DFT results

Compound; Theory; Remark; Result
CH3CH(ads) → CH2CH(ads) + H(ads) on the Ir(111) surface; r2SCAN+rVV10//rev-vdW-DF2; the same calculation in rev-vdW-DF2 missed its lab check; activation barrier relative to the adsorbed reactant 0.29 eV
the gas-phase reaction GeCl3(NH2) → GeCl2(NH2) + Cl; a collision-limit estimate on r2SCAN-D4//PBE0-D3(BJ); not checked against measurements; "log10 of an upper bound on the high-pressure rate constant in s⁻¹ at 200 °C -23.1; log10 of an upper bound on the high-pressure rate constant in s⁻¹ at 300 °C -16.1; log10 of an upper bound on the high-pressure rate constant in s⁻¹ at 400 °C -11.2"